{"compound": "Q³ α-cristobalite SiO2(101) surface (4.9 SiOH nm⁻²)", "system": "band of the antisymmetric deformation of CH3 bonded to Si (6 modes per cell) at the reacting site before the step O-SiMe3* + HfCl4 → O-HfCl3* + SiMe3Cl (earlier: SiMe3(NMe2) binds at O-H and loses NMe2 as HNMe2), 1.6 nm² cell", "method": "rev-vdW-DF2", "remark": "not checked against measurements", "out-of-plane IR intensity per cell [km/mol]": 9.1}